Computed values

According to r2SCAN ΔSCF on r2SCAN+rVV10 geometries, a Cl atom (in Cl3MoO; bonded to Mo; one of 3 alike) of the adsorbed product of the step O-H* + MoOCl4 → O-MoOCl3* + HCl on α-cristobalite SiO2 (101) with silanol number αOH = 4.9 nm⁻² (single silanols) (0.61 nm⁻² coverage) (remark: not checked against measurements; the product may have lower forms; less sure, as electrons probably drifted into a level that the hole pulls down) has a chemical shift ΔEb of the chlorine 2p3/2 binding energy relative to chlorine bonded to molybdenum in MoOCl4 vapour of -0.54 eV and a Cl 2p3/2 BE shift due to final-state effects, referenced to Cl bound to Mo in MoOCl4 vapor of -0.55 eV.
According to optB88-vdW//rev-vdW-DF2, the reaction BOCH(CH2N(CH3)2)(CH3)* → dmap* + B* on Cu(111) (dmap: 1-dimethylamino-2-propoxide) (remark: the same calculation in rev-vdW-DF2 missed its lab check) has an intrinsic activation energy of the surface step, from the adsorbed reactant of 2.76 eV.